zinc-blende GaAs (space group F-43m), O on As's site next to Se on As's site, charge +1, spin 1/2, about Cs symmetry, nucleus: As with 4 Ga at 2.44 to 2.46 Å, 2.46 Å from the atom with the most spin, mean of 2 alike
functional: r2SCAN on HSE06 geometries
remark: this charge is never the stable one; the isotropic part lacks core polarization; in a test radical the isotropic part was over 25% off the all-electron value
⁷⁵As isotropic hyperfine coupling constant a_iso: 114 MHz
axial component T of the As-75 hyperfine tensor (A∥ = a_iso + 2T): 27.8 MHz